First-principles data

HSE predicts that the (110) facet of Au2 Ir1 Mg3 [P4/mmm] (t_film = 8.8 Å) has a calculated band gap of 0.00 eV. HSE12s predicts that the (100) surface of MnFe2Pt [I4/mmm] (5.4 Å film) (remark: not the ground state) has a calculated band gap of 0.00 eV.